First-principles data

formula; space group; case; method; remark; result
S1 Se1 Ti1; Cm; -; BEEF-vdW; -; near-Fermi-level density of states (DOS, window half-width ≈ 0.2 eV) 0.505 states/eV per atom
C3 Hf3 N1 Zr1; Amm2; -; MN12-SX; -; near-Fermi-level density of states (DOS, window half-width ≈ 0.2 eV) 0.130 states/eV per atom
Ag1 La1 N1 Zr1; Cmcm; -; DFT-PBEsol; -; near-Fermi-level density of states (DOS, window half-width ≈ 0.2 eV) 0.653 states/eV per atom
Br1 I2 Ti1; Ama2; -; vdW-DF-cx; doubtful: the k-mesh, or the interpolation on it, may be too coarse; "near-Fermi-level density of states (DOS, window half-width ≈ 0.2 eV) 1.183 states/eV per atom; DOS spin polarization near EF 83.38 %; highest spin magnetic moment among all atomic sites 0.457 μ_B"
Co1 V3; Pm3̄n; -3% uniaxial strain along [001], other dimensions held; r²SCAN+rVV10; -; "near-Fermi-level density of states (DOS, window half-width ≈ 0.2 eV) 0.638 states/eV per atom; energy relative to the unstrained structure 16.70 meV/atom; longitudinal stress in uniaxial tension (+) or compression (−) -14.96 GPa"
Ti5C2N3; Immm; -1.5% biaxial strain in the (001) plane; DFT-HSE06; -; "near-Fermi-level density of states (DOS, window half-width ≈ 0.2 eV) 0.281 states/eV per atom; energy relative to the unstrained structure 8.944 meV/atom; average in-plane stress (tensile positive) -10.26 GPa"
Al2 Au3 Pd1 Zr2; P3m1; -; DFT-r2SCAN; -; near-Fermi-level density of states (DOS, window half-width ≈ 0.2 eV) 0.489 states/eV per atom
Se4 Ti1 W1; P2/m; on the lattice of HfWSe4; r²SCAN+rVV10; -; "near-Fermi-level density of states (DOS, window half-width ≈ 0.2 eV) 0.622 states/eV per atom; isotropic shear modulus μ (Hill approximation) 25.09 GPa; modulus of elasticity (Hill average) 58.83 GPa; Poisson's ratio from the Hill-averaged bulk and shear moduli 0.172"
Ba2 In7 Sn1; P4̄m2; at 2 GPa; DFT-PBEsol; doubtful; near-Fermi-level density of states (DOS, window half-width ≈ 0.2 eV) 0.270 states/eV per atom
Mn1 Pd6 Zr1; P4/mmm; -; HSE12s; -; "near-Fermi-level density of states (DOS, window half-width ≈ 0.2 eV) 0.349 states/eV per atom; DOS spin polarization near EF -3.74 %; highest spin magnetic moment among all atomic sites 4.597 μ_B"
SrCu2F6; C2/m; -; DFT-PBEsol; -; near-Fermi-level density of states (DOS, window half-width ≈ 0.2 eV) 0.330 states/eV per atom
Ta5 Ti2; R3̄m; -; LAK; -; near-Fermi-level density of states (DOS, window half-width ≈ 0.2 eV) 1.529 states/eV per atom